DFT results

N on O's site with added F near the interface of amorphous HfO2 on amorphous In2O3, 5.5 Å into the amorphous In2O3 from interface 1; TASK (remark: one site in one model; one charge is only metastable; the glass itself may hold the carrier; includes a wider rearrangement of the stack; an unsure charge correction; its depth differs with its charge; the same calculation in HSE06 missed its lab check); (+6/+5) charge transition level above the a-In2O3 VBM 2.71 eV; (+5/+4) charge transition level above the a-In2O3 VBM -0.77 eV
Rh(CH3C(O)CHC(CH2)O)(C2H4)2 on Rh(100); RPBE//rev-vdW-DF2 (remark: the same calculation in rev-vdW-DF2 missed its lab check; some starts fell apart, so it may be short-lived); formation energy referenced to solid Rh and gas-phase CH4, H2O and H2 11.22 eV
a-InGaO (In:Ga = 3:1), O atom (of a hydroxyl; neighbours In at 2.24 Å (which has 6 O), In at 2.28 Å (5 O), In at 2.33 Å (6 O); H at 1.004 Å; 1.0 Å from the defect) at interstitial H (charge +1; as a hydroxyl; nearest metals In at 2.6 Å, In at 2.6 Å, In at 2.6 Å, In at 2.8 Å and In at 3.2 Å); LAK on r2SCAN geometries (remark: such values missed their lab check; a learned potential made the glass; includes a lasting rearrangement of the glass); ¹⁷O quadrupole coupling C_Q (eQV_zz/h) -4.05 MHz; EFG tensor asymmetry 0.45
F out-diffusion at Si-terminated ZrSi2(021), axes c < a < b, 1.6 F atoms/nm², from its most stable site 2.58 to 5.16 Å deep to that up to 2.58 Å deep; r2SCAN+rVV10 on rescaled rev-vdW-DF2 geometries (remark: not checked against measurements; the saddle leads to a state with a displaced host atom); Ea (overall, without ZPE) 0.41 eV
Si(100)-(2×1), with one NH2 and one H on each dimer, and every NH2 on the same side of the row, etch step (*Si)2(*SiH)Si(NH2) + HBr(g) → (*Si)2SiBr(NH2) + *SiH2 (HBr breaking the Si-Si dimer bond), 1.18 nm² cell; transition-state theory on rev-vdW-DF2//r2SCAN+rVV10 (remark: r2SCAN+rVV10 missed its lab check on barriers; a higher saddle may lie on the way; a proton is already shared or passed in the adsorbed state); log₁₀ of the surface reaction rate constant k (s⁻¹) from the adsorbed state at 25 °C -6.1; log₁₀ of the surface reaction rate constant k (s⁻¹) from the adsorbed state at 250 °C 2.4; log₁₀ of the surface reaction rate constant k (s⁻¹) from the adsorbed state at 600 °C 7.1
amorphous In-Zn oxide (In:Zn = 1:2), Zn atom (bonded to 4 O at 1.96 to 2.04 Å) (the higher in coupling of 2 such), defect-free, quenched sample 4; r2SCAN (remark: such values missed their lab check; a learned potential made the glass); ⁶⁷Zn NMR quadrupolar coupling parameter C_Q 17.9 MHz; EFG tensor asymmetry 0.46
outward diffusion of F at the Cu(100) surface, 1.7 F atoms/nm², from its most stable site 2.15 to 4.3 Å deep to that on the surface; rev-vdW-DF2 (remark: not checked against measurements; a lower route may have been missed; the saddle leads to a state with a displaced host atom); Ea (overall, without ZPE) 0.03 eV; ZPE correction to Ea -0.02 eV; rate prefactor ν at 300 °C 8.2e+12 s⁻¹
O-adsorbed Ir(100) (θ = 27.2 O/nm², initially adsorbate-free surface), removal of one surface atom as IrO3(g), 1.18 nm² cell; rev-vdW-DF2//r2SCAN+rVV10 (remark: not checked against measurements; a rebuilt layer, which a real surface needn't reach; an upper bound); lowest removal energy found among the sites, with any ligands supplied by the surface 5.25 eV
4H-silicon carbide, missing Si atom complexed with substitutional vanadium on the Si site, 4H polytype, charge -2, spin 1/2, on the hexagonal site of Si and the quasi-cubic site of Si, about C1 symmetry; r2SCAN on HSE06 geometries (remark: the ground state is unsure); integrated spin density summed over all C sites 1.00 electrons; integrated spin density summed over all Si sites 0.03 electrons; integrated spin density summed over all V sites -0.03 electrons
Si0.5Ge0.5(100), with OH on each dimer's Si and H on its Ge, on alternate sides of the row, Hf atom (bonded to 4 Cl, and to O of the surface) of intact adsorbed HfCl4, coverage 0.82 per nm²; r2SCAN ΔSCF on r2SCAN+rVV10 geometries (remark: not checked against measurements; one random arrangement of the alloy; less sure, as electrons probably drifted into a level that the hole pulls down; less sure for a transition metal in a compound); Hf 4f7/2 binding energy shift relative to Hf bonded to 4 Cl in gas-phase HfCl4 -1.99 eV; final-state contribution to the Hf 4f7/2 core-level shift relative to Hf bonded to 4 Cl in gas-phase HfCl4 -1.48 eV
monoclinic HfO2 in P21/c, C on O's site next to La on Hf's site, charge +2, spin 1/2, on the O site with 3 Hf at a mean 2.08 Å, about C1 symmetry, nucleus: O with 4 Hf at 2.10 to 2.23 Å, 2.65 Å from the atom with the most spin; HSE06; isotropic part of the ¹⁷O hyperfine tensor -10.8 MHz; anisotropic ¹⁷O hyperfine coupling constant b (A∥ = a + 2b) -2.92 MHz; eQV_zz/h at the ¹⁷O nucleus -1.00 MHz; asymmetry parameter of the electric-field-gradient (EFG) tensor 0.74; N↑ − N↓ in the atom's Voronoi cell 0.021 electrons; l = 0 projected spin population in the atom's PAW sphere 0.001 electrons
β-Si3N4(0001) with 6.0 NH2 and 6.0 NH per nm², band of the antisymmetric N-H stretch of hydrogen-bonded NH2 bonded to Hf and Si (one mode per cell) at the reacting site after the step N-H* + HfCl4 → N-HfCl3* + HCl, 1.5 nm² cell; PBEsol (remark: not checked against measurements; the product may have lower forms; rough, from few k-points); absolute IR intensity A per cell (E ∥ surface, both directions summed) 350 km/mol